DFT results

compound; space group; case; functional; remark; result
Ti2Cu3Al; Cmmm; (100) surface, 8.3 Å film; DFT-PBEsol; -; "electronic density of states near the Fermi level (within about 0.2 eV) 0.857 states/eV per atom; DOS spin polarization near E_F 9.15 %; largest atomic spin magnetic moment 0.722 μ_B"
BiCrO3; Pnma; -; DFT-HSE06; not the ground state; "lattice constant a 5.574 Å; lattice constant b 7.712 Å; c-axis lattice parameter 5.383 Å"
HfTiSnS6; R3; Bi-for-Hf substitution, 1/4 substitution; r2SCAN+D3(BJ); -; "lattice constant a 6.248 Å; c-axis lattice parameter 17.51 Å; average bond length at the dopant site (6 nearest neighbors) 2.677 Å; per-atom volume change ΔV/V_0 1.085 %"
FeCo4Ni; P3m1; -; DFT-PBEsol; without LO-TO splitting; ω_max(Γ) 292 cm-1
RbGdTe4; P4/nbm; Sr-for-Gd substitution, 1/4 substitution; DFT-HSE06; doubtful: it includes the strain energy of another functional's geometry; ΔE_sub 0.7 eV
SrHfPt; P4/nmm; -; r2SCAN+SOC; -; electronic density of states near the Fermi level (within about 0.4 eV) 0.867 states/eV per atom
U3WN8; Pm-3m; -; DFT-PBEsol; -; incompressibility 286 GPa
LaAu2In2; I4/mmm; (100)-oriented surface, 4.4 Å thin film; MACE-MPA-0 (machine-learned potential); -; γ_surf 0.7 J m⁻²
BiTe2; C2/m; two-dimensional crystal, 2 monolayers; HSE06+D3(BJ); -; IP 4.8 eV
RbAgF2; R-3m; (10-10)-oriented surface, 11.8 Å thin film; HSEsol+SOC; -; calculated minimum direct energy gap 2.347 eV
CrB-type MnB; -; -; DFT-PBEsol; -; "electronic density of states near the Fermi level (within about 0.2 eV) 0.622 states/eV per atom; average Fermi velocity 2.706 10⁵ m/s; DOS spin polarization near E_F 17.98 %; largest atomic spin magnetic moment 1.661 μ_B"
TiNb3C2P2; P3m1; -; MACE-MPA-0 (machine-learned potential); -; "second-order elastic constant C44 164.7 GPa; ν_H 0.263; polycrystalline longitudinal elastic wave velocity v_l 7.953 km s⁻¹; shear sound speed (polycrystalline) 4.508 km s⁻¹; Debye characteristic temperature from elastic data 628.3 K"